Calculated properties

At the GGA-PBEsol level, Sn2GeC in P3m1 shows a ΔEf of 0.64 eV per atom. According to GGA-PBEsol, Hf2ZrTi2O10 in R3m has a ΔEf of -3.31 eV per atom. At the vdW-DF level, Nb2S2SeTe in P3m1 shows a ΔEf of -0.88 eV per atom. According to PET-OMat-S (machine-learned potential), In2GaB2P5 in R3m has a ΔEf of 0.04 eV per atom.